crystal & case & theory & remark & result \\
\hline
bare W(110) surface & reaction HfCp(NMe2)3 → C11H22HfN3* + H* (by C-H scission; HfCp(NMe2)3 = (cyclopentadienyl)tris(dimethylamido)hafnium) at a full inhibitor layer of aniline (bound by aniline → C6H6N* + ½ H2; 2.7 per nm²), less one molecule per cell,, surface cell area 1.48 nm² & optB88-vdW//r2SCAN+rVV10 & not checked against measurements; an unconfirmed saddle & transition-state energy (relative to the separated reactants) -0.75 eV; shift of the transition-state energy by the inhibitor (inhibited less uninhibited surface, each at its best site) 1.77 eV \\
aminated m-HfO₂(001) with 3.8 bridging NH₂/nm² and 3.8 bridging OH/nm² & reaction O-H* + HfCl4 → O-HfCl3* + HCl at a full inhibitor layer of aniline (bound by aniline + NH2* → C6H6N* + NH3; 3.8 per nm²), less one molecule per cell,, surface cell area 1.06 nm² & HSE06-D3(BJ)//r2SCAN+rVV10 & not checked against measurements; from a constrained structure, not a true saddle; the products lie above the transition state; the slab has a lower form & transition-state energy (relative to the separated reactants) -1.09 eV; shift of the transition-state energy by the inhibitor (inhibited less uninhibited surface, each at its best site) 0.38 eV \\
bare Ru(0001) surface & reaction Ru(EtCp)2 → C14H17Ru* + H* (by C-H scission; Ru(EtCp)2 = bis(ethylcyclopentadienyl)ruthenium) at a full inhibitor layer of pinacolborane (bound by HBpin → BC6H12O2* + ½ H2; 2.5 per nm²), surface cell area 1.57 nm² & r2SCAN+rVV10 & not checked against measurements & transition-state energy (relative to the separated reactants) 1.18 eV; activation barrier (from the adsorbed state) 1.83 eV; shift of the transition-state energy by the inhibitor (inhibited less uninhibited surface, each at its best site) 3.47 eV; reaction energy (from the separated reactants to the adsorbed products) 0.43 eV \\